Computed values

DFT-r2SCAN predicts that Sc4Co3Ru (P4/mmm) has a modulus of elasticity in shear of 66 GPa and an elastic modulus of 164 GPa.
r2SCAN+rVV10 gives HgCu2SiTe4 (I-4, #82) a modulus of elasticity in shear of 23 GPa and an elastic modulus of 60 GPa.
DFT-PBEsol gives ReSi (P213) a modulus of elasticity in shear of 103 GPa and an elastic modulus of 274 GPa.
r2SCAN+rVV10 gives Nd4BaSe6 (Cmcm, #63) a modulus of elasticity in shear of 29 GPa and an elastic modulus of 75 GPa.
DFT-r2SCAN gives Ca2TcN3 (C2/c) a modulus of elasticity in shear of 63 GPa and an elastic modulus of 162 GPa.
r2SCAN+rVV10 gives Zn2InSbO6 (R3) a modulus of elasticity in shear of 75 GPa and an elastic modulus of 199 GPa.
r2SCAN+rVV10 predicts that InLiTeSe (Cc, #9) has a modulus of elasticity in shear of 13 GPa and an elastic modulus of 35 GPa.
DFT-r2SCAN predicts that Al5Cu5Sr2 (Amm2, #38) has a modulus of elasticity in shear of 43 GPa and an elastic modulus of 108 GPa.
DFT-r2SCAN gives Ba3GaN3 (P63/m) a modulus of elasticity in shear of 22 GPa and an elastic modulus of 57 GPa.
DFT-r2SCAN gives BiSrSbO6 (P312, #149) a modulus of elasticity in shear of 43 GPa and an elastic modulus of 112 GPa.
r2SCAN+U gives α-divanadium pentoxide a modulus of elasticity in shear of 35 GPa and an elastic modulus of 88 GPa.
DFT-r2SCAN gives Pb3NiEr5 (P6_3/mcm, #193) a modulus of elasticity in shear of 38 GPa and an elastic modulus of 95 GPa.
DFT-r2SCAN predicts that Ir3Cr (P6_3/mmc, #194) has a modulus of elasticity in shear of 176 GPa and an elastic modulus of 444 GPa.
DFT-r2SCAN gives HfY4N5 (C2/m, #12) a modulus of elasticity in shear of 142 GPa and an elastic modulus of 339 GPa.
r2SCAN+rVV10 gives La6Ge2SbTe3 (C2/m, #12) a modulus of elasticity in shear of 34 GPa and an elastic modulus of 85 GPa.
DFT-r2SCAN predicts that Sc7Sb2Te2 (Imm2) has a modulus of elasticity in shear of 35 GPa and an elastic modulus of 90 GPa.